Computed values

GeSiO4 in I-4m2, using the SnSiO4 cell parameters by GGA-PBEsol -> calculated band-gap energy 1.73 eV
Pb2ZrRuO6 in P4mm, at 8 GPa by revTPSS -> average DOS within approximately ±0.2 eV of the Fermi level 0.440 states/eV per atom